formula & case & theory & remark & result \\
\hline
pair of neutral Ne and Zn atoms in vacuum & screened-to-unscreened ratio of the internuclear potential, for the lowest state found & scalar-relativistic r²SCAN & not checked against measurements & φ(r = 1.6 Å) 0.00125; φ(r = 1.8 Å) 0.000702; φ(r = 2 Å) 0.000413; φ(r = 2.2 Å) 0.000247; φ(r = 2.4 Å) 0.000146; φ(r = 2.6 Å) 8.45e-05 \\
pair of neutral Sn and Pt atoms in vacuum & screened-to-unscreened ratio of the internuclear potential, for the lowest state found & scalar-relativistic r²SCAN & not checked against measurements & φ(r = 0.4 Å) 0.0604; φ(r = 0.45 Å) 0.0473; φ(r = 0.5 Å) 0.0378; φ(r = 0.6 Å) 0.0252; φ(r = 0.7 Å) 0.0169; φ(r = 0.8 Å) 0.0114 \\
pair of neutral Cl and Mo atoms in vacuum & screened-to-unscreened ratio of the internuclear potential, for the lowest state found & scalar-relativistic r²SCAN & not checked against measurements & φ(r = 0.25 Å) 0.189; φ(r = 0.3 Å) 0.149; φ(r = 0.35 Å) 0.121; φ(r = 0.4 Å) 0.0977; φ(r = 0.45 Å) 0.0782; φ(r = 0.5 Å) 0.0636 \\
pair of neutral Zn and As atoms in vacuum & screened-to-unscreened ratio of the internuclear potential, for the lowest state found & scalar-relativistic r²SCAN & not checked against measurements & φ(r = 0.6 Å) 0.0365; φ(r = 0.7 Å) 0.0249; φ(r = 0.8 Å) 0.0166; φ(r = 0.9 Å) 0.0108; φ(r = 1 Å) 0.00717; φ(r = 1.1 Å) 0.00488 \\